Calculated properties

We ran DFT (r2SCAN) on a (2 2 1) slab of Al$_{31}$Si (Pm$\bar{3}$m, No. 221) and found that its surface energy is 1.04 J/m2.